{"compound": "KO5Sc3", "space_group": "No. 62", "method": "r²SCAN", "bulk modulus [GPa]": 87}
{"compound": "Pt2AsP3", "space_group": "R-3", "method": "r2SCAN+rVV10", "net magnetic moment [μB per atom]": 0.00}
{"compound": "B12C2Zn", "space_group": "No. 74", "system": "(010) face", "method": "r²SCAN", "surface energy [J/m²]": 1.83}
{"compound": "RhAl2", "space_group": "Fm-3m", "system": "(331) surface", "method": "r²SCAN", "surface energy [J/m²]": 1.48}
{"compound": "Co2LaO8PrSrTh", "space_group": "No. 100", "method": "HSE", "remark": "4f levels left out", "computed least direct gap [eV]": 3.44}
{"compound": "RhGeP", "space_group": "Pmn21", "system": "(110) surface", "method": "RPBE", "adsorption energy of H by RPBE [eV]": -0.41, "adsorption energy of S by RPBE [eV]": -0.50, "adsorption energy of H less that of S by RPBE [eV]": 0.08}
{"compound": "AgLaO2", "space_group": "No. 166", "method": "HSE", "complexity factor of the electrons in HSE06": 3.7, "electron mass in HSE06, in the lightest direction [mₑ]": 0.69, "electron mass in HSE06, in the heaviest direction [mₑ]": 0.84, "least vertical distance from the electrons' band to the next, near its edge, in HSE06 [eV]": 2.09, "assured complexity factor of the electrons in HSE06": 1.1, "assured density-of-states mass of the electrons in HSE06 [mₑ]": 0.78}
{"compound": "ε-NTi2", "system": "(110) face", "method": "r²SCAN", "work function [eV]": 3.60}
{"compound": "Pd3Zn23", "space_group": "No. 160", "method": "r²SCAN", "density [g/cm³]": 8.23, "energy above competing phases [meV/atom]": 22, "cohesive energy [eV/atom]": 1.95, "states at Fermi level [per eV per atom]": 0.23}
{"compound": "L12 Au3Cu", "method": "r²SCAN", "shear modulus [GPa]": 28, "Young's modulus [GPa]": 79}
{"compound": "Hf2Si2Zr", "space_group": "No. 127", "method": "r²SCAN", "bulk modulus [GPa]": 144}
{"compound": "Al4CoSr", "space_group": "No. 51", "method": "r²SCAN", "shear modulus [GPa]": 50, "Young's modulus [GPa]": 118}
{"compound": "CuAu", "space_group": "Pmma", "system": "(100) surface", "method": "r²SCAN", "work function [eV]": 4.98}
{"compound": "O3W", "space_group": "No. 14", "method": "HSE", "computed least direct gap [eV]": 3.11, "computed band gap with spin-orbit coupling [eV]": 3.09, "expt.": "O3W (monoclinic, P21/c): band gap = 2.8 eV; O3W (phase not stated): band gap = 2.7 eV (indirect, approximate)"}
{"compound": "Mo2O4Zn", "space_group": "No. 15", "method": "r2SCAN+U", "formation energy [eV per atom]": -1.79}
{"compound": "RaO2", "space_group": "I4/mmm", "method": "r2SCAN+rVV10", "shear modulus [GPa]": 38, "Young's modulus [GPa]": 99}